Formula & Space group & Case & Functional & Remark & Result \\
\hline
Cu3SbS4 & P-43m & - & hybrid DFT (HSE06) & - & VRH shear modulus G 30.32 GPa; E$_{Hill}$ 79.58 GPa; second-order elastic constant C$_{11}$ 95.11 GPa; second-order elastic constant C$_{12}$ 58.40 GPa; second-order elastic constant C$_{44}$ 42.45 GPa; Poisson's ratio (Voigt–Reuss–Hill average) 0.312 \\
Cu$_2$MgSe$_2$ & P-3m1 & - & DFT (LDA) & without LO-TO splitting & top zone-centre optical mode 246 cm-1 \\
MgCd$_6$Se$_3$Te$_4$ & R3m & - & DFT-PBEsol & - & frequency of the lowest Γ-point optical mode (negative values denote imaginary frequencies) 17.14 cm-1 \\
CaCdTe$_2$ & P4/mmm & - & HISS & - & volume per atom 30.3 Å³ per atom \\
PbLiCa & I4/mmm & - & PET-OMAD-S (machine-learned potential) & - & E$_f$ -0.44 eV per atom \\
PbMg4Se5 & Imm2 & on the lattice of PbCd4Se5 & DFT (r2SCAN) & - & average nearest-neighbour interatomic distance 2.667 Å; average Mg-site bond length (4 nearest neighbors) 2.651 Å \\
Ag$_2$SrP$_2$ & I4/mmm & - & DFT-PBEsol & without LO-TO splitting & top zone-centre optical mode 346 cm-1 \\
B2 AlPd & - & +2.4% biaxial strain in the (001) plane, other dimensions held & PET-MAD-S 1.6 (machine-learned potential) & - & frequency of the lowest Γ-point optical mode (negative values denote imaginary frequencies) 208.2 cm-1 \\
In$_2$WAsO$_8$ & Cmmm & - & PET-MAD-S 1.6 (machine-learned potential) & - & volume per atom 11.8 Å³ per atom \\
Al$_3$BaSi & I4mm & - & DFT-PBEsol & - & Debye temperature derived from elastic moduli 361.0 K \\
ditungsten nitride (W$_2$N) & P6$_3$/mmc & -0.8% biaxial strain in the (0001) plane & DFT-PBEsol & - & density of electronic states g(E) within roughly 0.2 eV on either side of the Fermi level 0.589 states/eV per atom; E(ε) − E(0) 3.596 meV/atom; ⟨σ$_∥$⟩ (tension positive) -6.234 GPa \\
BiSeO & I4/mmm & at 4 GPa & DFT (LDA) & - & theoretical VBM–CBM gap 0.20 eV \\